NbMoS4 [P2/m, No. 10] was studied in PBE+D3(BJ), where its mean distance from the Nb site to its 6 nearest neighbours equals 2.455 Å.